Computed values

r2SCAN+rVV10 gives a C atom (in a molecule with no bond to the surface; bonded to 3 H and O; one of 3 alike) of intact adsorbed PO(OMe)3 on α-cristobalite SiO2(101) with 4.9 single silanols per nm² (coverage 0.61 per nm²) a bond length C-H of 1.09 Å, a bond length C-O of 1.44 Å and a height above the adsorbate-free surface's top heavy atom of 2.8 Å.

r2SCAN+rVV10 predicts that a C atom (bonded to H, C and 2 Co) of intact adsorbed dicobalt hexacarbonyl tert-butylacetylene on clean monoclinic ZrO2(-111) surface (at a coverage of 0.75/nm²) (remark: at best metastable, as a reacted form is lower) has a bond length C-H of 1.08 Å, a bond length C-C of 1.34 Å, a shortest bond length C-Co of 1.91 Å, a longest bond length C-Co of 2.02 Å and a height above the adsorbate-free surface's top heavy atom of 4.4 Å.

r2SCAN+rVV10 predicts that a C atom (in C6H12NSi2; bonded to 3 H and Si; C-Si 1.87 Å; one of 2 alike) of reacted SiMe3(NHSiMe3) (split into C6H12NSi2 (on Ti) and 7 × H (on Ti)) on clean (0001) surface of titanium (at a coverage of 0.84/nm²) (remark: other products may be lower) has a bond length C-H of 1.09 Å and a height above the adsorbate-free surface's top heavy atom of 4.1 Å.

r2SCAN+rVV10 gives a C atom (in C6H14N; bonded to H, N and 2 C; C-N 1.50 Å, C-C 1.53 Å) of the adsorbed product of the step SiH3(NiPr2) → SiH3* + NiPr2* on Mo(110)-(2×1) with 0.5 ML of O in threefold hollow sites (at a coverage of 0.89/nm²) (remark: the product may have lower forms) a bond length C-H of 1.10 Å and a height above the adsorbate-free surface's top heavy atom of 1.8 Å.

r2SCAN+rVV10 predicts that a C atom (bonded to 3 H and O) of intact adsorbed MeOH on hydroxylated α-Al2O3(0001) surface with 5.1 terminal and 5.1 bridging OH groups per nm² (at a coverage of 0.73/nm²) (remark: a bond of the surface opens) has a bond length C-H of 1.09 Å, a bond length C-O of 1.45 Å and a height above the adsorbate-free surface's top heavy atom of 1.1 Å.

r2SCAN+rVV10 predicts that a C atom (in a molecule with no bond to the surface; bonded to 3 H and C; one of 2 alike) of intact adsorbed Ru(EtCp)2 on amorphous Si3N4 bearing 4.3 NH2 groups and 4.3 NH groups per square nanometer (at a coverage of 0.86/nm²) (remark: one small patch, and a learned potential made the glass; the surface is metastable, as it has a lower form) has a bond length C-H of 1.09 Å, a bond length C-C of 1.52 Å and a height above the adsorbate-free surface's top heavy atom of 1.9 Å.

r2SCAN+rVV10 gives a C atom (bonded to 3 H and Si; one of 6 alike) of intact adsorbed SiMe3(NHSiMe3) on am-HfO2 with a surface F concentration of 6.7 at./nm² (at a coverage of 0.84/nm²) (remark: one small patch, and a learned potential made the glass; the surface is metastable, as it has a lower form) a bond length C-H of 1.09 Å, a bond length C-Si of 1.88 Å and a height above the adsorbate-free surface's top heavy atom of 2.6 Å.